DFT results

1. YS₂ (P2₁/c, No. 14), (001) slab, 3.9 Å thick: PBEsol mean distance to the nearest neighbour 2.444 Å, distance between the film's outermost nuclei 2.993 Å, shortest distance between two atoms 2.135 Å
2. PtPdRb₂O₄ (Amm2, No. 38), (010) slab, 9.7 Å thick: r2SCAN mean distance to the nearest neighbour 2.161 Å, distance between the film's outermost nuclei 7.189 Å, shortest distance between two atoms 1.947 Å
3. MnRb₂I₆ (Fm3̄m, No. 225), (111) slab, 19.2 Å thick: r2SCAN mean distance to the nearest neighbour 2.984 Å, distance between the film's outermost nuclei 16.26 Å, shortest distance between two atoms 2.707 Å
4. RuRh2NiAl4 (P4mm), (110) surface, 4.2 Å film: r2SCAN mean distance to the nearest neighbour 2.489 Å, distance between the film's outermost nuclei 2.131 Å, shortest distance between two atoms 2.432 Å
5. PtFeTiLi (F4̄3m, No. 216), (110) slab, 4.2 Å thick: PBEsol (remark: doubtful) mean distance to the nearest neighbour 2.471 Å, distance between the film's outermost nuclei 3.477 Å, shortest distance between two atoms 2.332 Å
6. SnVO₂ (R3̄m, No. 166), (112̄0) slab, 6.1 Å thick: r2SCAN (remark: doubtful) mean distance to the nearest neighbour 1.970 Å, distance between the film's outermost nuclei 4.957 Å, shortest distance between two atoms 1.767 Å
7. NbTaC₂ (I4₁/amd, No. 141), (101) slab, 11.9 Å thick: r2SCAN mean distance to the nearest neighbour 2.129 Å, distance between the film's outermost nuclei 11.04 Å, shortest distance between two atoms 2.014 Å
8. ZnHf₂ (I4/mmm, No. 139), (100) slab, 11.2 Å thick: r2SCAN mean distance to the nearest neighbour 2.864 Å, distance between the film's outermost nuclei 9.532 Å, shortest distance between two atoms 2.831 Å
9. RbLiO (Pnma), (100) surface, 9.7 Å film: PBEsol mean distance to the nearest neighbour 2.148 Å, distance between the film's outermost nuclei 6.925 Å, shortest distance between two atoms 1.825 Å
10. SrAuP (P-6m2), (11-20) surface, 8.6 Å film: r2SCAN mean distance to the nearest neighbour 2.629 Å, distance between the film's outermost nuclei 6.645 Å, shortest distance between two atoms 2.379 Å
11. Ni₂RhRu (I4̄m2, No. 119), (100) slab, 5.4 Å thick: r2SCAN mean distance to the nearest neighbour 2.495 Å, distance between the film's outermost nuclei 3.499 Å, shortest distance between two atoms 2.484 Å
12. Sn3Ge2S2Se8 (Cm), sheet, 2 layers: HSE06+D3 mean distance to the nearest neighbour 2.557 Å, height between the outermost atoms 9.518 Å, mean spacing of the layers 6.308 Å
13. Zr₄C₂TeSe (P6̄m2, No. 187), (112̄0) slab, 8.7 Å thick: r2SCAN mean distance to the nearest neighbour 2.396 Å, distance between the film's outermost nuclei 8.317 Å, shortest distance between two atoms 2.206 Å
14. SnIrLu (P6̄2m, No. 189), (101̄0) slab, 6.4 Å thick: r2SCAN mean distance to the nearest neighbour 2.728 Å, distance between the film's outermost nuclei 4.924 Å, shortest distance between two atoms 2.653 Å
15. ReLi₅N₄ (Pmmn, No. 59), (010) slab, 6.7 Å thick: PBEsol mean distance to the nearest neighbour 1.897 Å, distance between the film's outermost nuclei 6.181 Å, shortest distance between two atoms 1.807 Å
16. Rh₅VTi₆ (Cmmm, No. 65), (010) slab, 6.4 Å thick: r2SCAN mean distance to the nearest neighbour 2.603 Å, distance between the film's outermost nuclei 4.320 Å, shortest distance between two atoms 2.551 Å
17. MnFe2Co (P-6m2), (11-20) surface, 4.9 Å film: PBEsol mean distance to the nearest neighbour 2.318 Å, distance between the film's outermost nuclei 4.479 Å, shortest distance between two atoms 2.279 Å
18. MnW₂Ti (F4̄3m, No. 216), (110) slab, 4.3 Å thick: PBEsol mean distance to the nearest neighbour 2.440 Å, distance between the film's outermost nuclei 2.282 Å, shortest distance between two atoms 2.393 Å
19. ReAl12 (Im-3), (001) surface, 3.7 Å film: r2SCAN mean distance to the nearest neighbour 2.642 Å, distance between the film's outermost nuclei 2.751 Å, shortest distance between two atoms 2.613 Å
20. Mn₅Nb₄Ta (P4/mmm, No. 123), (101) slab, 11.9 Å thick: r2SCAN mean distance to the nearest neighbour 2.525 Å, distance between the film's outermost nuclei 11.12 Å, shortest distance between two atoms 2.358 Å
21. SnAg₄ (I4/m, No. 87), (110) slab, 9.2 Å thick: r2SCAN mean distance to the nearest neighbour 2.817 Å, distance between the film's outermost nuclei 7.909 Å, shortest distance between two atoms 2.760 Å
22. Al₁₂Co (Im3̄, No. 204), (001) slab, 11.1 Å thick: r2SCAN mean distance to the nearest neighbour 2.619 Å, distance between the film's outermost nuclei 10.10 Å, shortest distance between two atoms 2.492 Å
23. CuAlSTe (Cc), (010) surface, 15.9 Å film: HSE06 mean distance to the nearest neighbour 2.356 Å, distance between the film's outermost nuclei 15.04 Å, shortest distance between two atoms 2.248 Å
24. AlInZr₂ (Pmmm, No. 47), (110) slab, 7.5 Å thick: r2SCAN mean distance to the nearest neighbour 3.016 Å, distance between the film's outermost nuclei 5.387 Å, shortest distance between two atoms 2.993 Å